Calculated properties

* Gd3Co2Zn (P4/mmm): PET-OMat-S (machine-learned potential) volume 20.9 Å³/atom
* Au2Se (Cmcm): DFT-r2SCAN volume 23.7 Å³/atom
* ordered Cd0.6Hg0.4Se (Imm2): DFT-r2SCAN calculated smallest direct gap 0.302 eV
* NbPdNO (P4/nmm), at the lattice parameters of NbNiNO: DFT-r2SCAN mean distance to the nearest neighbour 2.203 Å, mean distance from the Pd site to its 8 nearest neighbours 2.331 Å